Calculated properties

Formula & Space group & Method & Long-wavelength index of refraction & Optical permittivity ε$_{opt}$ & n(589 nm) & Δn(λ → ∞) & Double refraction for 589 nm light & Abbe value \\
\hline
francium lithium telluride (FrLi$_3$Te$_2$) & C2/m & r2SCAN+rVV10 shifted to the HSE06 gap & 2.15 & 4.63 & 2.28 & 0.024 & 0.031 & 12 \\
nickel iron tantalum oxide (Ni$_2$FeTaO$_6$) & R3 & r2SCAN+U shifted to the HSE06 gap & 2.20 & 4.84 & 2.28 & 0.050 & 0.055 & 19 \\